Simulation summary

Calculations on a neutral Au vacancy (site 3 of 3) in Au5Ag6Cu [Immm] (36-atom cell, from the pure elements) with r2SCAN meta-GGA yield a ΔEf of 1.1 eV.
With GGA-PBEsol, we obtain for Pd_{Ge} in A15 Mo3Ge (1/8 substitution) a ΔE_sub of 0.7 eV.
Calculations on the (010) surface of BeZnTe2 [Cm] (6.2 Å film) with GGA-PBEsol yield a surface energy γ of 0.4 J m⁻².
With r2SCAN+SOC, we obtain for the (001) surface plane of WPt2 intermetallic [Cmcm] (4.5-Å-thick slab) a work function Φ of 5.2 eV.
With HISS, we obtain for the (110) surface plane of La5NS4 [I4/mmm] (5.7-Å-thick slab) (remark: doubtful: it includes the strain energy of another functional's geometry) a surface energy γ of 0.6 J m⁻².
Calculations on the (010) surface plane of ScInZnSe3 (scandium indium zinc selenide) [P21/m] (7.8-Å-thick slab) with HSE06 hybrid DFT yield an ionization potential (IP) of 5.2 eV.
With GGA-PBEsol, we obtain for ScBi2S4Cl [C2/m] an a-axis lattice constant of 12.24 Å, a b of 3.832 Å, a lattice constant c of 8.377 Å, a calculated density of 5.845 g/cc, an average nearest-neighbor distance of 2.658 Å and a β (conventional cell) of 115.0 deg.
With PBEsol+U, we obtain for Pb_{Sb} in a sheet of CoSb2O3Br2 (25% Pb-doped) (remark: not the ground state; doubtful) a calculated largest energy gap near the Fermi level of 0.854 eV.
Calculations on a neutral Al-on-Ru antisite (site 2 of 2) in Ru2CoAl3 [P4/nmm] (24-atom cell) with DFT-LDA yield a DOS near EF (about ±0.4 eV) of 0.407 states/eV per atom.
Calculations on Sc2Zn intermetallic [I4/mmm] with r2SCAN meta-GGA yield an average volume per atom of 21 Å3/atom.
Calculations on the (110) surface of TiTaNiAu [P4mm] (4.5 Å film) with HISS (remark: doubtful: it includes the strain energy of another functional's geometry) yield a surface energy γ of 2.2 J m⁻².
With GGA-PBEsol, we obtain for Zn_{In} (site 3 of 3) in Ga5In3P2As6 [P1] (1/6 substitution) a calculated HOMO-LUMO gap of 0.000 eV.
Calculations on Mg3Y3PtPd2 intermetallic [P-62m] with r2SCAN+SOC (remark: doubtful: it includes the strain energy of another functional's geometry) yield an E_form of -0.8 eV/atom.
Calculations on the (101) surface plane of Ca5Ag4Zn intermetallic [P4/mmm] (10.7-Å-thick slab) with DFT-LDA (remark: doubtful: it includes the strain energy of another functional's geometry) yield a surface energy γ of 1.0 J m⁻².
Calculations on Ta substituting for Sc (next to 2 Hf, 9 Sc and 1 Zr) in Sc8Hf2Zr [P-1] (1 in 24) with optB88-vdW yield a DOS near EF (about ±0.4 eV) of 1.567 states/eV per atom.
With WC, we obtain for Ga_{Ta} in KTO [Pm-3m] (1/8 substitution) (remark: doubtful: it includes the strain energy of another functional's geometry) a ΔE_sub of 8.2 eV.